Simulation summary

PbTiO2Se (space group P4/mmm) by PBE => modulus of rigidity (Hill average) 54.70 GPa, VRH-averaged elastic modulus E 139.7 GPa, stiffness matrix element C11 243.4 GPa, stiffness matrix element C12 139.6 GPa, stiffness matrix element C13 28.27 GPa, stiffness matrix element C33 142.1 GPa
Ge2S3Se (space group P3m1) by SevenNet-l3i5+D3(BJ) (machine-learned potential) => modulus of rigidity (Hill average) 18.81 GPa, VRH-averaged elastic modulus E 48.49 GPa, stiffness matrix element C11 123.4 GPa, stiffness matrix element C12 43.91 GPa, stiffness matrix element C13 12.89 GPa, stiffness matrix element C33 34.99 GPa
RhCu3 (space group R-3m) by PET-OMat-S (machine-learned potential) => modulus of rigidity (Hill average) 65.93 GPa, VRH-averaged elastic modulus E 174.4 GPa, stiffness matrix element C11 280.4 GPa, stiffness matrix element C12 120.1 GPa, stiffness matrix element C13 100.5 GPa, stiffness matrix element C33 272.8 GPa
MgTiAgTl intermetallic (space group F-43m) by PET-OMat-S (machine-learned potential) => modulus of rigidity (Hill average) 23.76 GPa, VRH-averaged elastic modulus E 64.12 GPa, stiffness matrix element C11 83.89 GPa, stiffness matrix element C12 64.56 GPa, stiffness matrix element C44 42.68 GPa, isotropic Poisson ratio (VRH) 0.349
wurtzite MgO (space group P63mc) by PET-OMAD-S (machine-learned potential) => modulus of rigidity (Hill average) 41.46 GPa, VRH-averaged elastic modulus E 111.0 GPa, stiffness matrix element C11 192.1 GPa, stiffness matrix element C12 106.2 GPa, stiffness matrix element C13 96.96 GPa, stiffness matrix element C33 111.0 GPa [lab value: MgO (Fm-3m): Young's modulus 332 GPa (polycrystal); MgO (cubic, Fm-3m): shear modulus 128 GPa (polycrystal, 293 K)]
Cd6TeS2Se3 (space group C2) by PET-OMAD-S (machine-learned potential) => modulus of rigidity (Hill average) 15.63 GPa, VRH-averaged elastic modulus E 42.61 GPa, isotropic Poisson ratio (VRH) 0.363, aggregate compressional wave velocity VP 3.642 km s⁻¹, isotropic aggregate VS 1.688 km s⁻¹, Debye temperature from elastic constants 186.8 K
Ge9Si (space group R3m) by PET-OMat-S (machine-learned potential) => modulus of rigidity (Hill average) 44.21 GPa, VRH-averaged elastic modulus E 105.7 GPa, isotropic Poisson ratio (VRH) 0.195, Vickers hardness HV from an empirical formula 6.675 GPa, aggregate compressional wave velocity VP 4.926 km s⁻¹, isotropic aggregate VS 3.031 km s⁻¹
Li2CuAlN2 (space group Pmn21) by PET-MAD-S 1.6 (machine-learned potential) => modulus of rigidity (Hill average) 76.22 GPa, VRH-averaged elastic modulus E 189.3 GPa, isotropic Poisson ratio (VRH) 0.242, aggregate compressional wave velocity VP 7.549 km s⁻¹, isotropic aggregate VS 4.407 km s⁻¹, Debye temperature from elastic constants 691.0 K